First-principles data

We ran PBE on substitutional vanadium on the Ta site in C2Nb2TaTi [P3m1, #156] (1 out of 4) (remark: doubtful: it includes the strain energy of another functional's geometry) and found that its substitution energy E_sub is 0.45 eV. We ran r2SCAN on substitutional Ga on the Si site (GaSi) (site 1 of 4) in O2Si [P1, #1] (1 out of 8) (remark: doubtful: it includes the strain energy of another functional's geometry) and found that its substitution energy E_sub is 6.04 eV. We ran PBEsol on substitutional As on the Se site (As_Se) in Se4Tl3V [I-43m, #217] (1 out of 16) and found that its substitution energy E_sub is 2.05 eV. We ran PBEsol on substitutional In on the Sn site (InSn) in ordered Sn0.125Ge0.875 [P3m1, #156] (1 out of 4) and found that its substitution energy E_sub is 0.21 eV.